DFT results

| crystal | symmetry | case | functional | remark | work function [eV] |
|---|---|---|---|---|---|
| HgSnS2 | No. 160 | freestanding sheet, 3 monolayers | DFT-LDA | doubtful | 6.39 |
| Sc2Ge2S5 | - | As dopant on a S site (next to 6 Ge) in a sheet, As doping level: 20% | GGA-PBEsol | - | 6.44 |
| GeSb2SeTe3 | - | neutral Se-on-Sb antisite (site 1 of 2) in a sheet, 28-atom cell | GGA-PBE | doubtful | 4.86 |
| Au | - | slab cut parallel to the (111) plane, t ≈ 12 Å, outermost Au atoms replaced with Ni | GGA-PBEsol | - | 4.93 |
| ordered TiSi0.5Ge0.5(100) slab | No. 12 | t_film = 6.5 Å | r²SCAN | - | 3.61 |
| Sn2Si2S2TeSe5 | - | sheet | GGA-PBE | doubtful | 5.32 |
| MoS2 | - | Re dopant on a Mo site in a sheet, Re doping level: 8.33% | TPSS | - | 4.10 |
| TiSi2-type TiGe2(010) slab | - | t_film = 10.8 Å | WC | - | 4.60 |